Formula & Space group & System & experiment & Functional & Remark & Result \\
\hline
LaVO3 & Pnma & - & a = 5.554, c = 7.85 Å (Guinier X-ray diffraction, on the paper's own axes) & GGA-PBE & - & cell parameter a 5.593 Å; lattice constant b 7.883 Å; unit-cell parameter c 5.547 Å; ρ_calc 6.459 g/cc; mean nearest-neighbour (NN) spacing 2.092 Å; shortest center-to-vertex distance in the O coordination polyhedron 2.013 Å \\
Zn3MnO4 & Pm-3m & - & - & GGA-PBEsol & - & net magnetic moment μ 0.00 μ_B/atom \\
YFe5 & P6/mmm & - & - & r²SCAN & - & average DOS within approximately ±0.2 eV of the Fermi level 0.677 states/eV per atom; spin polarization near the Fermi level -36.85 %; largest local spin magnetic moment μ_spin 2.545 μB \\
In3PAs2 & P6_3mc & - & - & PET-OMat-S+D3(BJ) (machine-learned potential) & - & VRH shear modulus G 26.19 GPa; VRH-averaged elastic modulus E 67.88 GPa; C11 91.89 GPa; C12 41.88 GPa; C13 30.08 GPa; C33 111.3 GPa \\
HfZrTi2NbN5 & Imm2 & +2% uniaxial strain along [010], other dimensions held & - & r²SCAN & - & mean nearest-neighbour (NN) spacing 2.181 Å; shortest center-to-vertex distance in the Hf coordination polyhedron 2.172 Å; longest Hf–X distance (X = first-shell neighbor) 2.256 Å \\
TiMoS4 & Pm & - & - & optB88-vdW & - & V/N 18.7 A^3/atom \\
CuInCl4 & R-3m & - & - & PBE+D3(BJ) & - & V/N 22.7 A^3/atom \\
Au & - & - & bulk modulus 165 GPa (typical value) & r²SCAN & - & bulk modulus K 155 GPa \\
β-CrPO4 & Cmcm & -3% biaxial strain in the (001) plane & - & GGA-PBEsol & not the ground state & net magnetic moment μ 0.50 μ_B/atom \\
Bi3AsSe6 & - & freestanding sheet, +2.4% uniaxial strain along a shortest lattice vector & - & GGA-PBE & doubtful & hole conductivity effective mass (directional harmonic mean) 1.471 m₀ \\
ordered CuIn0.5Ga0.5O2 & C2/m & +2% uniaxial strain along [001] & - & r²SCAN & - & cell parameter a 11.58 Å; lattice constant b 3.108 Å; unit-cell parameter c 5.574 Å; ρ_calc 6.292 g/cc; mean nearest-neighbour (NN) spacing 1.898 Å; shortest center-to-vertex distance in the Ga coordination polyhedron 2.002 Å \\
Fe2GeS2Se & Pc & -2.4% uniaxial strain along [001] & - & GGA-PBEsol & doubtful & hole conductivity effective mass (directional harmonic mean) 0.547 m₀ \\
ordered Hf0.5Zr0.5Ge0.5Sn0.5O4 & I-4 & - & - & GGA-PBEsol & - & ρ_calc 7.505 g/cc; mean nearest-neighbour (NN) spacing 1.927 Å; cell parameter a 4.976 Å; unit-cell parameter c 10.53 Å; mean distance between the tin site and the 4 closest atoms 1.985 Å \\
ordered In0.2Ga0.8As0.2Sb0.8 & R3m & - & - & MACE-MPA-0 (machine-learned potential) & - & V/N 29.9 A^3/atom \\
LiCr3O8 & Pnnm & +2% uniaxial strain along [001], other dimensions held & - & r2SCAN0 & not the ground state & computed energy gap 4.03 eV \\
LiAlO2 & R-3m & - & density 3.4 g/cm³ (α, theoretical density), a = 2.799, c = 14.18 Å (α) & LDA & - & ρ_calc 2.875 g/cc; mean nearest-neighbour (NN) spacing 1.780 Å; cell parameter a 2.848 Å; unit-cell parameter c 16.27 Å; mean distance between the lithium site and the 2 closest atoms 1.736 Å \\
SnPb2CGe2 & P3m1 & - & - & r2SCAN+rVV10 & - & average DOS within approximately ±0.2 eV of the Fermi level 0.390 states/eV per atom \\
Co7ZnO8 & Cm & - & - & PBE+U & - & largest local spin magnetic moment μ_spin 2.650 μB \\
In2GaAl3N6 & Cm & +0.8% uniaxial strain along [010] & - & MACE-MPA-0 (machine-learned potential) & - & V/N 12.5 A^3/atom \\
In5GaS6 & - & sheet & - & GGA-PBEsol & doubtful & ionization potential (IP) 6.27 eV \\
Sr2PbSnO6 & I4/m & - & - & SevenNet-0 (machine-learned potential) & without LO-TO splitting & ω_max(Γ) 657 cm-1 \\
TaCrC2 & P4/mmm & at 5 GPa & - & LAK & - & net magnetic moment μ 0.62 μ_B/atom \\
YSc3InN5 & R3m & - & - & r²SCAN & without LO-TO splitting & ω_max(Γ) 638 cm-1 \\
SnSi4C3Ge2 & P3m1 & - & - & GGA-PBEsol & - & cell parameter a 3.464 Å; unit-cell parameter c 14.67 Å; ρ_calc 4.491 g/cc; mean nearest-neighbour (NN) spacing 2.009 Å; shortest center-to-vertex distance in the Si coordination polyhedron 1.868 Å; longest Si–X distance (X = first-shell neighbor) 2.071 Å \\